Calculated properties

Boltzmann equation in r2SCAN+U predicts that ζ-V<sub>2</sub>O<sub>5</sub> (temperature: 300) has a r2SCAN+U phonon thermal conductivity at 300 K in the direction of poorest heat conduction of 2.61 W/(m·K), a lattice thermal conductivity anisotropy κ<sub>max</sub>/κ<sub>min</sub> at 300 K (r2SCAN+U) of 3.2, an average frequency-normalised phonon broadening at 300 K at the r2SCAN+U level of 2.6 % and an off-diagonal share of the phonon thermal conductivity at 300 K in an r2SCAN+U BTE calculation of 10.07 %.
HSE gives Tb<sub>2</sub>Pd<sub>2</sub>O<sub>7</sub> (terbium palladium oxide) (Fd-3m, No. 227) (remark: 4f levels left out) a calculated bandgap energy of 2.59 eV.